DFT results

Crystal; Space group; Method; Result
triclinic NiY₆I₁₀; P1̄, triclinic; r²SCAN+rVV10; "electron mass 13° off the [111̄] direction 0.63 m0; electron mass 19° off the [11̄0] direction 0.67 m0; electron mass 22° off the [111] direction 1.3 m0"
orthorhombic PbKPS₄; Pnma, orthorhombic; r²SCAN+rVV10; "electron mass parallel to the c-axis 0.41 m0; electron m* (∥ b) 0.79 m0; me*[100] 40 m0"